TiWO$_{5}$ in I4mm, tetragonal was studied in PET-OMat-S+D3(BJ) (machine-learned potential) (remark: without LO-TO splitting), where its maximum zone-center phonon frequency (no LO-TO splitting) equals 991 cm-1.
A sheet of TaS2 (-2.4% biaxial strain in its plane) was studied in GGA-PBEsol (remark: without LO-TO splitting), where its maximum zone-center phonon frequency (no LO-TO splitting) equals 401 cm-1.
Within r²SCAN, WAl in Cmmm, orthorhombic (remark: without LO-TO splitting) is found to have a maximum zone-center phonon frequency (no LO-TO splitting) of 365 cm-1.
Within PET-OMat-S+D3(BJ) (machine-learned potential), WMoSe$_{3}$Te in P3m1, trigonal (under uniaxial strain of -0.75% in the [1$\bar{1}$00] direction) (remark: without LO-TO splitting) is found to have a maximum zone-center phonon frequency (no LO-TO splitting) of 342 cm-1.